Calculated properties

amorphous HfO2 with 6.7 OH per nm², reaction O-H* + Hf(OtBu)4 → O-Hf(OtBu)3* + tBuOH (Hf(OtBu)4 = tetrakis(tert-butoxo)hafnium) at a full inhibitor layer of bis(dimethylamino)dimethylsilane (bound by SiMe2(NMe2)2 + H* → SiC4H12N* + C2H7N; 1.7 per nm²), less one molecule per cell,, 1.19 nm² cell, gas at 10 Pa | transition-state theory on r2SCAN+rVV10 (remark: not checked against measurements; crowded by its periodic images; one patch of a glass that a learned potential made; with estimated vibrations) | Arrhenius activation energy of the surface reaction starting from the adsorbed state at 250 °C 0.25 eV | log10(ν / s⁻¹) of the reaction out of the adsorbed state at 250 °C 9.5 | log10 of the first-order rate constant for reaction of the adsorbed species, in s⁻¹, at 250 °C 7.0
an isolated pair of neutral Br atoms, lowest electronic state found, spin-unrestricted | scalar-relativistic Hartree-Fock (remark: unlike r2SCAN's) | net unpaired electron count at an internuclear distance of 0.4 Å 2
Σ29 (520)[001] symmetric tilt grain boundary in diamond-cubic Ge | DFT-PBEsol (remark: not checked against measurements; may depend on the cell's size) | separation work 1.75 J/m2
an O vacancy holding one H in amorphous In-Ga-Zn oxide (In:Ga:Zn = 4:2:3), mean over sites, Fermi level at the conduction band minimum, against ½O2 and ½H2 | HSE06 (relaxed in HSE06) (remark: a learned potential made the glass; not checked against measurements) | E^f (q = +1) 3.06 eV
gaseous ZrF2(NMe2)2⁺, doublet, cation of: bis(dimethylamido)difluorozirconium | ωB97X-D3(BJ) | zero-point vibrational energy (ZPVE) 4.541 eV
lanthanum and cerium co-doped monoclinic HfO2 (P21/c) on 12.5% and 6.25% of cation sites respectively, with 3.12% of O sites vacant for charge compensation, fully relaxed, single Hf26La4Ce2O62 SQS | r2SCAN+rVV10 | one third of the trace of the static dielectric tensor at fixed strain 20.1 | lowest principal low-frequency permittivity at constant strain, electronic plus ionic 17.2 | intermediate principal low-frequency dielectric constant at constant strain, ionic plus electronic 21.2 | largest eigenvalue of the static dielectric tensor at fixed strain 22.1
WOBr4* → WBr4* + O* on W(110) | harmonic transition-state theory on RPBE//rev-vdW-DF2 (remark: only an estimate, as no saddle converged; a reactant or product has no intact minimum) | common logarithm of the rate constant of the back reaction in s⁻¹ per site, at 300 °C and unit coverages 2.0
CH3CH2CH2CH* → CH3CH2CH2C* + H* on Ru(10-11) | optB88-vdW//rev-vdW-DF2 (remark: the same calculation in rev-vdW-DF2 missed its lab check) | Ea from the adsorbed reactant 0.22 eV